Computed values

Crystal  Symmetry  System  Functional  Theoretical smallest direct gap [eV]
(010) Ga₂AlP₃ surface  Imm2  film thickness 17.5 Å  DFT-LDA  1.666
(100) Ge₂Si₅C surface  I4̄  film thickness 10.5 Å  GGA-PBEsol  0.421
ordered AlSe₀.₅S₀.₅  R3m  atomically thin sheet, 1 layer thick  PBE+D3  2.694
SnSSe  P2₁/m  -  PBE+D3(BJ)  0.889